According to SCAN+rVV10, a two-dimensional (2D) nanosheet of TaW₂S₄Se₂ (space group Cm, monoclinic) (1 ML) has a density of states within about 0.2 eV of the Fermi level of 0.333 states/eV per atom.
According to HSE, a neutral Ag-on-Te antisite in Pd4Ag3Te (space group I4/mmm) (32-atom cell) has a density of states within about 0.4 eV of the Fermi level of 0.269 states/eV per atom.
At the HSE level, a neutral W antisite on the Nb site in Nb₂W₃Mo₂ (space group R3̄m, rhombohedral) (supercell of 28 atoms) shows a density of states within about 0.4 eV of the Fermi level of 0.351 states/eV per atom.
According to PET-OMat-S+D3(BJ) (machine-learned potential), a (101̄0) slab of KLi₂AsBr₆ (space group R3̄, rhombohedral) (7.7 Å thin film) has a surface energy of 0.25 J/m2.